Sr3Pb2Nb4O15 (P3m1, #156) | MACE-MPA-0 (machine-learned potential) | atomic volume: 14.1 Å^3/atom
MnSn (P6/mmm, #191) | PET-OMat-S (machine-learned potential) | atomic volume: 18.5 Å^3/atom